Hf diffusion along the Σ11 (113)[1-10] symmetric tilt grain boundary in fcc Cu; r2SCAN (remark: this method missed its lab check); E_segr vs the solute in its ground-state site in bulk Cu (<0 = bound) -0.39 eV
Co diffusion along the coincidence interface of Cu(111) with Ta-terminated trigonal Ta2N(0001), matched at 13:9 surface cells, rotated by 13.9°, Ta2N strained by -1.2% and -1.2%; r2SCAN (remark: this method missed its lab check; an idealized interface); E_segr vs the solute in its ground-state site in bulk Cu (<0 = bound) -0.28 eV